DFT results

At the RPA@PBEsol level, Cr3NbC4 (#221) (remark: doubtful: it includes the strain energy of another functional's geometry) shows a NbC–CrC mixing energy (Fm-3m endmembers as reference) of 91.89 meV/atom.